Calculated properties

At the BEEF-vdW level, cubic Cr2MnTi [No. 216] (remark: without LO-TO splitting) shows a highest zone-center phonon of 320 cm⁻¹.

According to r2SCAN, rhombohedral ordered Ga0.4Al0.6P0.2As0.8 [No. 160] has a volume of 22 Å³ per atom.

At the HSE06 level, tetragonal AuGe2Zr [No. 123] (remark: without LO-TO splitting) shows a highest zone-center phonon of 214 cm⁻¹.

At the LDA+SOC level, MnGaGe [P4/nmm] (-2.4% uniaxial strain along [100]) shows a density of states within about 0.2 eV of the Fermi level of 0.720 states/eV per atom, a largest spin moment on one atom of 2.010 μB and a largest orbital moment on one atom, in size of 0.028 μB. When unstrained MnGaGe (Cu2Sb type, P4/nmm) is measured, the ordered moment is 1.66 μB (for Mn, M(I) site).